SrVHO$_2$ in P4/mmm was studied in r2SCAN linear response, Monte Carlo, where its Néel point calculated by the linear-response method equals 465 K. Experiment gives it a Néel temperature of 378 K.